First-principles data

r2SCAN on r2SCAN+rVV10 geometries gives a C atom (bonded to H and 2 C; one of 5 alike) of intact adsorbed aniline on bare amorphous Al2O3 substrate (0.90 nm⁻² coverage) (remark: one small patch, and a learned potential made the glass) a ground-state QTAIM charge of C of 0.00 e, a Bader charge of C with the core hole (hole charge included) of -1.24 e, a Bader electrons gained by the adsorbate upon core-hole creation (overestimates the charge transfer) of 0.09 and a spread of initial-state C 1s binding-energy shifts over like sites (maximum minus minimum) of 0.21 eV.